Calculated properties

SiH2(NMe2)2 adsorbed on amorphous HfO2 with 6.7 OH per nm², undissociated, 0.84 molecules/nm² by HSE06-D3//r²SCAN+rVV10 (remark: not checked against measurements; one small patch, and a learned potential made the glass) -> E$_{slab}$+ads − E$_{slab}$ − E$_{ads}$,free -1.28 eV